GGA-PBEsol gives PtCoSi (F-43m, cubic) a density of states within about 0.2 eV of the Fermi level of 1.181 states/eV per atom and a mean Fermi velocity of 2.647 10⁵ m/s.
RPBE predicts that η-MgZn2 (P63/mmc) (remark: doubtful) has a density of states within about 0.4 eV of the Fermi level of 0.266 states/eV per atom.
vdW-DF-cx predicts that GeSc2Se2Te2 (I-4m2, tetragonal) (+1.6% biaxial strain parallel to (001)) has a theoretical smallest direct gap of 0.315 eV.
GGA-PBEsol predicts that ThGa2 (P6/mmm, hexagonal) (+0.75% biaxial strain parallel to (0001)) (remark: without LO-TO splitting) has a highest zone-center phonon of 257 cm⁻¹.